Simulation summary

Compound  Space group  Case  Theory  Remark  Result
interstitial Zn atom in organosilicate glass (SiCOH) with 25% CH2 bridges  -  q = 0, mean over supercells  HSE06 on r²SCAN geometries  not checked against measurements; the glass is a bond-switching model  activation barrier for moving 10 Å from the ground-state site 2.92 eV
hydrogen-terminated Si(110) surface  -  band of the Ge-H stretch of GeH bonded to three Si (one mode per cell) at the reacting site before the step H* + H* → H2(g) (at two bonded surface atoms (Si-H and Ge-H)), simulation cell of 1.3 nm²  PBEsol  not checked against measurements  infrared band strength per cell for out-of-plane polarisation 12 km/mol
amorphous SiO2 film surface with an areal OH density of 4.1/nm²  -  reaction O-H* + MoCl5 → O-MoCl4* + HCl, 1.45 nm² supercell, gas pressure 10 Pa  transition-state theory on rev-vdW-DF2//r²SCAN+rVV10  this method missed its lab check on sticking probabilities; a lower path may exist; one patch of a glass that a learned potential made; the slab has a lower form  log10 of the net turnover frequency in s⁻¹ at 150 °C, neglecting competing reactions 2.9; log10 of the net turnover frequency in s⁻¹ at 250 °C, neglecting competing reactions 2.2; log10 of the net turnover frequency in s⁻¹ at 350 °C, neglecting competing reactions 1.7; log10 of the net turnover frequency in s⁻¹ at 450 °C, neglecting competing reactions 1.4
HfF3⁻ + Cl dissociation channel of electron attachment to an isolated HfF3Cl molecule  -  -  r²SCAN-D4//ωB97X-D3(BJ)  not checked against measurements  thermochemical threshold at 0 K 4.29 eV
wurtzite BeO  P63mc  As on O's site  DD-RSH-CAM  the host's gap may be too wide; this method missed its lab check  E(2+/+) - E_VBM 4.29 eV; E_CBM - E(2+/+) 7.38 eV; E(+/0) - E_VBM 5.04 eV; E_CBM - E(+/0) 6.64 eV; E(0/-) - E_VBM 6.04 eV; E_CBM - E(0/-) 5.63 eV
amorphous In-Ga-Zn oxide (In:Ga:Zn = 5:1:6)  -  O atom (neighbours Ga at 1.85 Å (which has 4 O), Zn at 2.03 Å (4 O), In at 2.12 Å (5 O); 3.22 Å from the defect) at an O vacancy (charge 0; the missing O was bonded to 3 In; nearest metals In at 1.3 Å, In at 2.2 Å, In at 3.0 Å, Zn at 3.3 Å and In at 3.3 Å)  r2SCAN  such values missed their lab check; a learned potential made the glass; includes a lasting rearrangement of the glass  ¹⁷O C_Q 5.57 MHz; quadrupole asymmetry parameter η 0.14
argutite (GeO2)  -  Ti at the Ge position, overall spin moment 0 μB when the defect charge is 0, 1 μB when it is -1  HSE06  such values missed their lab check  E(q = 0, Req of q = -1) − E(q = 0, Req of q = 0) 0.86 eV; Huang–Rhys factor S for relaxation in charge state 0 from the geometry of charge state -1 11; ħω_eff, charge state q = 0, along the 0/-1 configuration coordinate 72 meV; E(q = -1, Req of q = 0) − E(q = -1, Req of q = -1) 0.84 eV; Huang–Rhys factor S for relaxation in charge state -1 from the geometry of charge state 0 11; ħω_eff, charge state q = -1, along the 0/-1 configuration coordinate 70 meV
surface dissociation step Ti(NH3)F4* + * → Ti(NH3)F3* + F* on N/Ti-terminated TiN(100)  -  -  optB88-vdW//rev-vdW-DF2  this method puts whole depositions too far uphill  reaction energy with each species adsorbed separately 1.08 eV
a-InGaZnO4 (low density, 4.75 g/cc)  -  O atom (bonded to 1 In, 1 Ga and 2 Zn at 1.89 to 2.25 Å), defect-free, melt-quenched sample 8  r²SCAN with semicore states  such values missed their lab check; a learned potential made the glass  ¹⁷O C_Q 3.31 MHz
Si cluster model SiF3-SiH3 undergoing Si-Si oxidation by aqueous peroxyacetic acid  -  explicit solvation by 3 extra waters, 1 molar etchant, oxidation in more than one elementary step  r²SCAN-D4/SMD//B3LYP-D4  this method missed its lab check  relative Gibbs energy of the pre-reactive complex (25 °C, separated reactants as zero) 25.3 kJ mol⁻¹; Gibbs free energy of the first transition state (Si-O bond formation and H transfer) relative to the separated reactants at 25 °C 27.9 kJ mol⁻¹; ΔGIM relative to the sum of the isolated reactants (adduct intermediate, T = 25 °C) 11.8 kJ mol⁻¹; ΔG(TS2) vs. separated reactants (Si–O formation, Si–Si and O–O scission, H transfer, 25 °C) 3.5 kJ mol⁻¹; G_rel of the product complex (25 °C, reference: infinitely separated reactants) -512.3 kJ mol⁻¹
loss of one O atom from adsorbed HCHO to the Rh(111) surface, leaving CH2* and O*  -  -  r²SCAN+rVV10//rev-vdW-DF2  the same calculation in rev-vdW-DF2 missed its lab check; the slab's lower magnetic state isn't used  ETS − EIS, with the adsorbed reactant as initial state 1.14 eV; apparent activation energy relative to the gas-phase reactant -0.25 eV
AlNi  Pm-3m  under [100] uniaxial tensile stress  r2SCAN  this method missed its lab check; in r2SCAN an instability sets in before the peak  tensile σ_ideal (first true-stress peak) 44.6 GPa; ideal strength to Young's modulus ratio 0.380
reaction CH3OH* + F* → CH3O* + HF* on the Mo(110) surface  -  -  RPBE//rev-vdW-DF2  not checked against measurements  reaction energy with each species adsorbed separately 0.17 eV
a Ga dangling bond (backed by three N) with added H near the interface of SiO2 on GaN(1-100)  -  0.6 Å into the GaN from interface 1  HISS  one site in one model; shallow levels aren't counted; a lower structure may be missing; the passivant doesn't stay bonded at the defect; the defect moves or rebonds away from this site  thermodynamically stable charge state for EF at the GaN valence band maximum 2 e; lowest-energy charge state with the Fermi level at the GaN CBM 0.00 e
an isolated pair of neutral Al and Bi atoms  -  lowest electronic state found, positive if the Bi end is positive  scalar-relativistic r²SCAN  -  μ(R = 0.6 Å) 1.41 D; μ(R = 0.7 Å) 0.12 D; μ(R = 0.8 Å) -0.31 D; μ(R = 0.9 Å) 0.02 D; μ(R = 1 Å) -0.06 D; μ(R = 1.1 Å) -0.23 D
gas-phase reaction GeH3I → GeH3 + I  -  -  ωB97M(2)//PBE0-D3(BJ)  -  bond dissociation enthalpy at 298 K 278.2 kJ mol⁻¹
the reaction Al(CH3CH(CH2)CH3)3* + Co(tmeda)Cl2* → Al(CH3CH(CH2)CH3)3Cl* + Co(tmeda)Cl* on Al/Co-terminated CoAl(110)  -  tmeda: tetramethylethylenediamine  RPBE//rev-vdW-DF2  may include the slab's own magnetism; only an estimate, as no saddle converged  ΔE‡ from the separately adsorbed reactants 1.02 eV
clean Cu(111) surface  -  inhibitor layer of 1-hexyne (bound by BuCCH → C6H9* + ½ H2), supercell area of 1.48 nm²  optB88-vdW//r²SCAN+rVV10  r2SCAN+rVV10 missed its lab check on layers' densities and losses  mean reaction energy of the molecules added between 0 and 0.7 per nm² -0.93 eV; mean reaction energy of the molecules added between 0.7 and 1.3 per nm² -1.00 eV; mean reaction energy of the molecules added between 1.3 and 2 per nm² -1.10 eV; mean reaction energy of the molecules added between 2 and 2.7 per nm² -1.15 eV; mean reaction energy of the molecules added between 2.7 and 3.4 per nm² -0.95 eV; mean reaction energy of the molecules added between 3.4 and 4 per nm² -0.76 eV
amorphous oxide of In and Zn in the atomic ratio 1:1  -  In atom (neighbours O at 2.05, 2.06, 2.14, 2.23 and 2.25 Å; nearest metal Zn at 3.09 Å; 4.46 Å from the defect) at an O vacancy holding two H (charge +1; as two H on metals; the missing O was bonded to 2 In and 1 Zn; nearest metals Zn at 1.8 Å, In at 2.1 Å, In at 2.2 Å, In at 3.2 Å and In at 3.4 Å)  HSE06 on r²SCAN geometries  a learned potential made the glass; the structure isn't a minimum in HSE06; this method's Ga and In couplings were 30 to 70% too small in two measured radicals; the isotropic part lacks core polarization; this form is never the stable one in HSE06  ¹¹⁵In hyperfine tensor average (Axx + Ayy + Azz)/3 -44.0 MHz; smallest-magnitude eigenvalue of the In-115 hyperfine matrix -42.7 MHz; ¹¹⁵In A-tensor principal value (middle by absolute value) -44.5 MHz; A_max(¹¹⁵In) (hyperfine principal value of largest magnitude) -44.8 MHz
amorphous In-Ga oxide (In:Ga = 1:2)  -  O atom (bonded to 1 In and 2 Ga; 2.87 Å from the defect) at an O vacancy holding two H (charge +2; as one H on metal and a hydroxyl; the missing O was bonded to 4 Ga; nearest metals Ga at 1.8 Å, Ga at 2.0 Å, Ga at 2.2 Å, Ga at 2.2 Å and Ga at 3.3 Å)  HSE06 on r²SCAN geometries  such values missed their lab check; a learned potential made the glass  ¹⁷O C_Q 5.15 MHz
monoclinic HfO2  -  vacancy on the O sublattice, single-mode RTA, 300 K, oxygen site of coordination number 4, charge state +2, defects at 1E20/cm3, phonon scattering by carriers ignored  r²SCAN + T-matrix and Boltzmann transport  this method missed its lab check on dopants that give free carriers; the defect's scattering is probably a little low; the host's anharmonic force constants fit less well than usual; a lower structure may have been missed; this charge state may not be the stable one  frequency below which phonons contribute 50% of κL 2.1 THz; phonon mean free path at 50% cumulative thermal conductivity 37 nm
wurtzite GaN with Sc on 16.7% of the cation sites  -  stress-free, one quasi-random Ga40Sc8N48 cell, lowest unconstrained path found for polarization reversal in 48 formula units  PBEsol  not checked against measurements  energy barrier to polarisation reversal, ΔEb 96.2 meV per formula unit
Ta on W's site beside O on Se's site in free-standing monolayer 2H-WSe2  -  -  HSE06  depends on the cell's size; the carrier is lower when delocalised; such values missed their lab check  E(+/0) - E_VBM -0.30 eV; E_CBM - E(+/0) 2.38 eV; ε(+1/0) vs. vacuum -5.77 eV
one W atom on an ideal, vacancy-free GaSe ML membrane (freestanding)  -  -  RPBE on r²SCAN+rVV10 geometries  the same calculation in r2SCAN+rVV10 missed its lab check  binding energy at the most stable site, relative to the free atom (positive = bound) 3.75 eV